1. orthorhombic TaSi$_{4}$C$_{5}$ [Imm2]: PBE calculated band gap 0.00 eV
2. trigonal HgCd$_{2}$Te$_{3}$ (mercury cadmium telluride) [P3m1]: PBE+D3 (remark: doubtful: the gap is so narrow that the bands may be crossed or inverted) calculated band gap 0.14 eV
3. magnesite (magnesium carbonate) [R$\bar{3}$c], +3.6% uniaxial strain along [11-20]: GW (G0W0 from PBE) calculated band gap 8.24 eV
4. MgGeBr5Cl, sheet: HSE06@PBE calculated band gap 2.81 eV
5. trigonal AlB$_{3}$N$_{4}$ [P3m1], +1% biaxial strain in the (11-20) plane: HSE06 calculated band gap 4.78 eV
6. rhombohedral Pb$_{7}$C$_{4}$Ge$_{3}$ [R3m], at 3 GPa: PBEsol calculated band gap 0.00 eV
7. tetragonal Ba$_{2}$PbHfO$_{6}$ (barium lead hafnium oxide) [P4/mmm]: HSE06@PBE calculated band gap 1.59 eV
8. monoclinic SnGe$_{3}$Si$_{2}$N$_{8}$ [Pm], +0.8% biaxial strain in the (001) plane: HSE06@PBE calculated band gap 3.54 eV